compound	symmetry	case	functional	remark	result
Ga₂Ag₂LaSr	P-3m1	-	GGA-PBEsol	doubtful: it relaxed to a cell whose proportions differ from the given one's by over 8%	atomic volume 24.0 Å³/atom
Ge5SiN8	F-43m	-0.75% biaxial strain in the (111) plane	r²SCAN	-	elastic strain energy 2.296 meV per atom; ⟨σ_∥⟩ (tension positive) -5.177 GPa
PdYLiGe	F-43m	-	SevenNet-0 (machine-learned potential)	-	E_f -0.73 eV/atom
Ca₃N₂	P-3m1	ε_biax = -1.2% in the (10-10) plane	r²SCAN	without LO-TO splitting	ω_max(Γ) 422 1/cm
Zn2InN	P63/mmc	-	HSE06	-	calculated bandgap 0.00 eV
CsRbCaH4	I4mm	+1.5% shear strain between [100] and [001]	GGA-PBEsol	-	static k value 9.5
In₅N₂PSbAs	Cm	-	r²SCAN	-	E_f -0.05 eV/atom
ordered Hf₀.₅Zr₀.₅TiN	Pm	-	optB88-vdW	-	calculated bandgap 0.00 eV
ordered MnCd₀.₅Zn₀.₅O₂	I-42m	at the lattice parameters of Mg₂CdZnO₄	PBEsol+DMFT	-	largest paramagnetic-state d-shell local moment at long times 4.786 Bohr magnetons; maximum instantaneous local moment of a d shell 4.808 Bohr magnetons
SrAl4O7	C2/c	-1% uniaxial strain along [010]	GGA-PBEsol	-	elastic strain energy 0.628 meV per atom; longitudinal stress in uniaxial tension (+) or compression (−) -1.526 GPa
PtLi₂O₃	C2/m	-	r2SCAN+D3(BJ)	doubtful	hole effective mass m_h* harmonically averaged over directions 4.069 m0
SnPtS4	P-3m1	-	r2SCAN+rVV10	-	E_f -0.55 eV/atom